First-principles data

r2SCAN's bands with HSE06's correction to the gap (with spin-orbit coupling) predicts that InKSb3P (space group Pnma) (temperature: 300, doping: 19) has a calculated Eg with SOC (negative values indicate band overlap) of 0.88 eV. r2SCAN's bands with HSE06's correction to the gap (with spin-orbit coupling) predicts that cubic perovskite CdCsBr3 (temperature: 600, doping: 21) has a calculated Eg with SOC (negative values indicate band overlap) of 1.80 eV. r2SCAN's bands with HSE06's correction to the gap (with spin-orbit coupling) predicts that Ni3Co2Ti4ScLi3Ge5 (space group C2) (temperature: 600, doping: 21) has a calculated Eg with SOC (negative values indicate band overlap) of 1.15 eV.